Within LC-ωPBE-D3(BJ)/SMD//B3LYP-D4 with no outer waters, the aqueous conversion of [Fe(OH)2(H2O)3] (distorted trigonal bipyramidal, quintet) to [Fe(OH)2(H2O)2] (tetrahedral, quintet) (H₂O(l) used to balance the equation) (remark: not checked against measurements) is found to have a standard free energy change ΔG° at 25 °C of -9.0 kJ mol⁻¹.
wurtzite-type AlN containing Hf at 18.8% of cation sites and charge-balancing cation vacancies at 6.25% of cation sites (zero external stress, random alloy modelled by one Al36Hf9N48 SQS) was studied in PBEsol, where its static dielectric constant in the c-plane, strain-clamped equals 9.52 and its static dielectric constant along c at fixed strain equals 16.61.
gaseous YCl2(OtBu) was studied in PBE0-D3(BJ), where its μ equals 3.53 D, its highest occupied molecular orbital eigenvalue, ε_HOMO equals -8.22 eV, its calculated E_gap (HOMO-LUMO) equals 5.98 eV, its zero point energy equals 333.8 kJ mol⁻¹, its entropy at 298 K and standard pressure equals 474 J/(mol K) and its harmonic frequency of the strongest IR band equals 1057 cm-1.
Within PBEsol on HSE06 geometries, the mean line of the regular Ga atoms inside the amorphous InGaZnO4 in a stack of amorphous SiO2 on amorphous InGaZnO4 (remark: one small model of the interface) is found to have an RMS deviation of per-atom initial-state Ga 2p shifts from their mean of 0.16 eV.
Within RPBE ΔSCF on r2SCAN+rVV10 geometries, a surface Ru atom (bonded to H, 6 Al and 4 Ru; level with the adsorbate-free surface's top heavy atom; one of 2 alike) beside reacted Ru(EtCp)2 (split into C14H17Ru (on Al and Ru) and H (on Ru)) on bare, unpassivated (110) RuAl (θ = 1.00 nm⁻²) (remark: its lab check passed, but had no case like this; other products may be lower) is found to have a Ru 3d5/2 CLS relative to the substrate component of -0.07 eV.
Within r2SCAN on r2SCAN+rVV10 geometries, a C atom (in C10H24N3W; bonded to 3 H and C; one of 6 alike) of the adsorbed product of the step O-H* + W(NtBu)2(NMe2)2 → O-W(NtBu)2(NMe2)* + HNMe2 on silanol-terminated SiO2 (α-cristobalite, (101) face) with 4.9 single ≡Si–OH sites per nm² (θ = 0.61 nm⁻²) (remark: the product may have lower forms) is found to have a Bader charge on C in the ground state of 0.01 e, a Bader charge on core-ionised C, counting the hole's positive charge of -1.11 e, a Bader electron gain ΔN of the adsorbate in response to core ionization (overestimates the transferred charge) of 0.07 and a range of initial-state C 1s core-level shifts among like atoms (max − min) of 0.30 eV.
Within transition-state theory on rev-vdW-DF2//r2SCAN+rVV10, the etch step (*Ge)2(*GeH)GeH + NH3(g) → (*Ge)2GeH(NH2) + *GeH2 (NH3 breaking the Ge-Ge dimer bond) on Ge(100)-(2×1), with one H on each dimer atom (1.28 nm² cell) (remark: r2SCAN+rVV10 missed its lab check on barriers) is found to have a log10(r/s⁻¹) for barrier crossing per vacant site from the gas at 1 Torr and 25 °C of -9.5, a log10(r/s⁻¹) for barrier crossing per vacant site from the gas at 1 Torr and 250 °C of -3.9, a log10(r/s⁻¹) for barrier crossing per vacant site from the gas at 1 Torr and 600 °C of -0.9, a log₁₀[k(25 °C)/s⁻¹] for reaction from the adsorbed complex of -3.5 and a log₁₀[k(250 °C)/s⁻¹] for reaction from the adsorbed complex of 3.0.
Within r2SCAN ΔSCF on r2SCAN+rVV10 geometries, a surface Mo atom (bonded to 10 Mo, and to C and Al of the adsorbate; 0.1 Å above the adsorbate-free surface's top heavy atom) beside reacted AlEt3 (split into C4H10Al (on Mo) and C2H5 (on Mo)) on clean Mo(110) surface (θ = 0.89 nm⁻²) (remark: its lab check passed, but had no case like this; other products may be lower) is found to have a Mo 3d5/2 binding energy (referenced to the Fermi level, calibrated to one measured line) of 227.80 eV, a Mo 3d5/2 CLS relative to the substrate component of -0.10 eV, an initial-state contribution to the Mo 3d5/2 core-level shift relative to the substrate peak of 0.01 eV and a Mo 3d5/2 core-level shift from the substrate line (final-state part only) of -0.11 eV.
The reaction Cl(g) → Cl(surface) on tungsten (110) surface, bare before adsorption, with 1.2 × 10¹⁴ Cl atoms/cm² adsorbed (0.85 nm² supercell) was studied in r2SCAN+rVV10 (remark: this method missed its lab check), where its coverage-averaged reaction energy, 0 → this coverage equals -4.40 eV.
Within r2SCAN on HSE06 geometries, H(i) in rutile (TiO2) (charge 0, spin 1/2, about C1 symmetry, nucleus: O with 3 Ti at 1.88 to 1.98 Å, 1.98 Å from the atom with the most spin) is found to have a ¹⁷O CQ of 1.07 MHz and a net spin within the atom's Voronoi cell of 0.014 electrons.
Within LAK on r2SCAN geometries, an O atom (bonded to 1 In, 1 Ga and 1 Zn; 3.13 Å from the defect) at an O vacancy holding one H (charge -1; as H on metal; the missing O was bonded to 3 In and 1 Zn; nearest metals Ga at 1.6 Å, In at 1.7 Å, In at 2.4 Å, Zn at 3.0 Å and In at 3.6 Å) in amorphous In-Ga-Zn oxide (In:Ga:Zn = 2:1:1) (remark: such values missed their lab check; a learned potential made the glass; metals trap two of the electrons, and in HSE06 such forms are almost never as stable as charge +1) is found to have a ¹⁷O C_Q of 4.26 MHz.
Within ωB97M(2) with measured sublimation enthalpies and rev-vdW-DF2's formation energy of the solid, the reaction 3 RhCp(CO)2(g) + 8 SiH3Cl(g) → Rh3Si4(s) + 3 CpH(g) + 4 SiCl2(g) + 6 CO(g) + 21/2 H2(g) (remark: the same calculation in ωB97M-V missed its lab check) is found to have a ΔHr at 298 K of 3.29 eV.
Within r2SCAN, SiGe (F-43m) at a substitutional Bi doping level of 8.7×10²⁰ cm⁻³ (Ge-site dopant fraction x = 3.7%) (ordered alloy, neutral dopants in a periodic supercell, undoped r2SCAN lattice parameters, without SOC) (remark: not checked against measurements) is found to have an energy separation of the L valley from the lowest conduction band minimum in the undoped crystal of 0.421 eV and a dopant-induced change in the L-valley offset from the conduction band edge of 0.011 eV.
SF6 adsorbed on bare α-Al2O3(0001) (coverage 0.73 per nm², intact) was studied in r2SCAN+rVV10, where its deformation energy of the substrate equals 0.09 eV, its distortion energy of the adsorbate, E_dist,ads equals 0.13 eV, its interaction term of the adsorption energy, with adsorbate and surface in their deformed geometries equals -0.69 eV and its Ec^nl contribution to E_ads equals -0.23 eV.
Within LC-ωPBE-D3(BJ)/SMD//B3LYP-D4, the aqueous silicon nitride etch step in which water breaks the Si-N bond of the model cluster Si(NH2)2(OH)-NHSiH3 with the help of ethylene diamine (1 M etchant, 3 more waters treated explicitly, associative channel) (remark: this method missed its lab check; ωB97M-V's Si-N barriers are far below those from measured etch rates) is found to have a Gibbs free energy of activation ΔG‡ at 25 °C for the greatest climb from the reactants or any previously reached minimum of 59.9 kJ mol⁻¹ and a per-bond log10 TST rate (rate in s⁻¹) for 1 M etchant at T = 25 °C of 2.3.
an interstitial Sb atom in organosilicate glass (SiCOH) with 25% CH2 bridges (averaged over the lowest-energy site in each cell) was studied in r2SCAN+rVV10 on r2SCAN geometries (remark: not checked against measurements; the glass is a bond-switching model; inside a band), where its triple donor level (+2/+3) above Ev equals -0.73 eV and its double donor level (+1/+2) above Ev equals -0.19 eV.
Within ωB97M-V//r2SCAN+rVV10, the etch step (*Si)SiH2F → *SiF + SiH2(g) (SiH2 leaving) on Si(111), with one H on each top Si atom (1.15 nm² cell) (remark: r2SCAN+rVV10 missed its lab check on barriers; a structure isn't fully relaxed; the products lie above the transition state; the saddle covers only part of the step) is found to have a max_(i<j) (Ej − Ei) along the reaction path, including desorption of 2.81 eV.
Within PBEsol on rescaled r2SCAN geometries, one oxygen atom introduced into the amorphous Ta75Si25 structure (mean over sampled cells, zero-point vibrations neglected) (remark: not checked against measurements; the glass itself settled at a site, which makes this unsure; a learned potential made the glass) is found to have an energy change per atom on dissolving from triplet O2 gas into the most stable site of -4.03 eV.
Within HSE06 on r2SCAN+rVV10 geometries, ZrO2:Si (Pca2₁, Si on 6.25% of cation sites) ((001) film, -2% biaxial strain, Zr30Si2O64 SQS cell, homogeneous polarization switching via Pbcm with O crossing the cation planes) (remark: not checked against measurements) is found to have a ferroelectric switching barrier of 164.7 meV per formula unit.
Within RPBE on rescaled rev-vdW-DF2 geometries, Cl in place of one Ru atom in the top plane of the stepped Ru(10-15) surface (Cl relaxes off the site) (remark: the same calculation in rev-vdW-DF2 missed its lab check on pure metals) is found to have an incorporation energy of Cl in place of Ru (Cl supplied by gaseous HCl minus ½ H2, displaced atom going to crystalline Ru) of -0.87 eV and a ΔE_seg (this site minus the equivalent site at 3.9 Å depth) of -5.62 eV.
Within r2SCAN, Si on Ga's site next to a vacancy of O in InGaZnO4 (P2/m) (with its cations ordered, in its lowest form at each charge) (remark: not checked against measurements) is found to have a relaxation volume for q = +1, EF at the VBM of -8.0 Å3, a trace of the relaxation volume tensor for q = +1, EF at the CBM of -4.9 Å3, a slope of defect formation energy vs. (001) biaxial tensile strain, charge state +1, Fermi level at VBM of 256 meV/% and a strain coefficient of the formation energy for uniaxial stress along [100], tension positive, charge state q = +1, EF = VBM of 66 meV/%.
Within LAK on r2SCAN geometries, an H atom (of a hydroxyl; nearest O at 1.038 and 1.46 Å; its O has Ga at 1.86 Å (which has 4 O), In at 2.14 Å (5 O)) at interstitial H (charge +1; as a hydroxyl; nearest metals Ga at 2.4 Å, In at 2.7 Å, Ga at 2.8 Å, In at 2.9 Å and In at 3.1 Å) in amorphous indium-gallium oxide (1:1 In:Ga) (remark: such values missed their lab check, which had only other elements; a learned potential made the glass; includes a lasting rearrangement of the glass) is found to have a ²H C_Q of 0.117 MHz and an asymmetry ηQ of the quadrupole coupling tensor of 0.16.
Within rev-vdW-DF2, splitting of chemisorbed NH2 into adsorbed NH and a hydrogen adatom on Si-terminated TaSi2(10-12) (remark: this method missed its lab check; the surface itself rearranges) is found to have an activation energy from the adsorbed reactant of 1.28 eV.
Within PBEsol ΔSCF on r2SCAN+rVV10 geometries, a C atom (in C6H18N3Sn; bonded to 3 H and N; one of 6 alike) of reacted Sn(NMe2)4 (split into C6H18N3Sn (on Ti) and C2H6N (on Ti)) on bare, unpassivated (100) TiN (θ = 0.86 nm⁻²) (remark: its lab check passed, but had no case like this; other products may be lower; the hole is probably overscreened in this small cell) is found to have a C 1s binding energy (referenced to the Fermi level, calibrated to one measured line) of 286.02 eV.